compound & space group & functional & remark & maximum zone-center phonon frequency (no LO-TO splitting) [cm-1] \\
\hline
MnCo2Pt8 & C2/m & MACE-MPA-0 (machine-learned potential) & without LO-TO splitting & 202 \\